With DFT-r2SCAN, we obtain for Co2NiIrAl4 (Pmm2) (remark: doubtful) a formation enthalpy of -0.7 eV atom⁻¹.
With DFT (LDA), we obtain for NiAs-type IrSb a formation enthalpy of -0.2 eV atom⁻¹.
With DFT-r2SCAN, we obtain for CoOBr (Pmmn, orthorhombic) (remark: doubtful: it includes the strain energy of another functional's geometry) a formation enthalpy of -0.9 eV atom⁻¹.
With r²SCAN+rVV10, we obtain for CuV2Si2 (P4/mbm) a formation enthalpy of -0.3 eV atom⁻¹.
With DFT (LDA), we obtain for Ti₂TaS₂Se₄ (P3m1, trigonal) (remark: doubtful: it includes the strain energy of another functional's geometry) a formation enthalpy of -1.1 eV atom⁻¹.
Calculations on SrHOBr (C2/m) with PBEsol+D3(BJ) (remark: doubtful: it includes the strain energy of another functional's geometry) yield a formation enthalpy of -2.2 eV atom⁻¹.
With DFT (LDA), we obtain for Bi₂SnAgTe₄ (P2/m, monoclinic) (remark: doubtful: it includes the strain energy of another functional's geometry) a formation enthalpy of -0.1 eV atom⁻¹.
Calculations on Sn₂Si₄C₅Ge (Pmm2, orthorhombic) with DFT-HSE06 yield a formation enthalpy of 0.4 eV atom⁻¹.
With DFT-r2SCAN, we obtain for TiPt₅Ge₃ (Amm2, orthorhombic) a formation enthalpy of -0.5 eV atom⁻¹.
With vdW-DF3-opt2, we obtain for P2Se3 (P-3m1) a formation enthalpy of 0.0 eV atom⁻¹.
Calculations on Cd₇S₅Se₂ (C2/m, monoclinic) with optB88-vdW (remark: doubtful: it includes the strain energy of another functional's geometry) yield a formation enthalpy of -0.6 eV atom⁻¹.
Calculations on NbTe₃ (P2₁/m, monoclinic) with TM (remark: doubtful: it includes the strain energy of another functional's geometry) yield a formation enthalpy of -0.4 eV atom⁻¹.